Calculated properties

According to r2SCAN+rVV10, the reaction N-H* + SiH3(NiPr2) → N-SiH3* + HNiPr2 (SiH3(NiPr2) = (diisopropylamino)silane) on amorphous Si3N4 with 4.3 NH2 and 4.3 NH per 100 Å² of surface (1.16 nm² cell) (remark: not checked against measurements; its edge-sharing tetrahedra may be unusually reactive; one patch of a glass that a learned potential made; the slab has a lower form) has a reaction energy from the separated reactants to the adsorbed products of -0.91 eV, an overall reaction energy, separated reactants to separated products of -0.50 eV and a gaseous product desorption energy of 0.41 eV.